| compound | symmetry | system | functional | remark | result |
|---|---|---|---|---|---|
| Mn3Pb | P63/mmc | at 2 GPa | r2SCAN | - | elastic modulus C13 41.00 GPa; elastic modulus C33 139.3 GPa; elastic modulus C44 50.76 GPa; largest local spin magnetic moment μ_spin 3.973 μB; Poisson's ratio from the Hill-averaged bulk and shear moduli 0.222; longitudinal wave speed c_L in a polycrystal 3.705 km s⁻¹ |
| C5H10N10O2 | P-1 | at 2 GPa | AK13 | - | calculated lowest direct bandgap 3.853 eV |
| BaHfPd2Sb2 | No. 164 | - | vdW-DF-cx | doubtful: it includes the strain energy of another functional's geometry | E_f -0.85 eV atom⁻¹ |
| Hf2ZrCo | No. 36 | -2.4% uniaxial deformation along [100] | HISS | - | cell volume per atom 19.4 Å³ per atom |
| HfPdFeGa | No. 216 | - | PBEsol | not the ground state; without LO-TO splitting | highest-frequency Γ mode without LO–TO splitting 185 cm⁻¹ |
| HfMnCoPt | No. 47 | +1% (001) biaxial strain | PBEsol | - | cell volume per atom 14.4 Å³ per atom |
| Cd4GeTe5 | No. 166 | - | SevenNet-l3i5 (machine-learned potential) | - | Hill-averaged shear modulus G_H 19.39 GPa; modulus of elasticity (Hill average) 51.27 GPa; elastic modulus C11 74.10 GPa; elastic modulus C12 34.12 GPa; elastic modulus C13 36.13 GPa; elastic modulus C33 70.88 GPa |
| ordered AgIn0.5Ga0.5S2 | No. 121 | - | PBEsol | - | Hill-averaged shear modulus G_H 19.08 GPa; modulus of elasticity (Hill average) 52.34 GPa; elastic modulus C11 80.51 GPa; elastic modulus C12 60.87 GPa; elastic modulus C13 60.27 GPa |